amorphous oxide with a metal composition of In:Ga:Zn = 1:2:1, Zn atom (bonded to 4 O; 2.88 Å from the defect) at interstitial H (charge -1; as H on metal; nearest metals Zn at 1.6 Å, Zn at 1.8 Å, Zn at 2.9 Å, In at 3.3 Å and Ga at 3.5 Å)
functional: r2SCAN
remark: not checked against measurements; a learned potential made the glass; usually not the lowest form at this charge; includes a lasting rearrangement of the glass; without the cell's charged background, about 0.2 eV higher per unit of positive charge; with the core hole its sign may differ
ΔEB(Zn 1s, initial state) with respect to the pristine-film Zn average: -0.33 eV
ΔEB(Zn 1s, initial state) with respect to the same site in the defect-free cell: 0.16 eV

amorphous oxide with a metal composition of In:Ga:Zn = 2:1:3, Zn atom (bonded to 5 O; to 4 O without the defect; 3.81 Å from the defect) at an O vacancy holding one H (charge +1; as H on metal; the missing O was bonded to 1 In and 2 Zn; nearest metals Zn at 1.8 Å, In at 2.0 Å, Zn at 2.6 Å, Zn at 3.4 Å and Zn at 3.4 Å)
functional: r2SCAN
remark: not checked against measurements; a learned potential made the glass; without the cell's charged background, about 0.2 eV higher per unit of positive charge; with the core hole its sign may differ
ΔEB(Zn 1s, initial state) with respect to the pristine-film Zn average: -0.33 eV
ΔEB(Zn 1s, initial state) with respect to the same site in the defect-free cell: 0.07 eV